Calculated properties

| Compound | Space group | Method | Remark | net spin moment [μB/atom] |
|---|---|---|---|---|
| Mg-Pd-Ga compound Mg₄Pd₇Ga₆ | Im-3m | DFT (r2SCAN) | - | 0.00 |
| rubidium silver erbium chloride (Rb₂AgErCl₆) | Fm-3m | r2SCAN+rVV10 | 4f moments left out | 0.00 |
| tantalum oxide (Ta₂O₅) | Pmmn | hybrid DFT (HSE06) | - | 0.00 |
| lead hafnium zirconium oxide (Pb₂HfZrO₆) | R3 | DFT (r2SCAN) | - | 0.00 |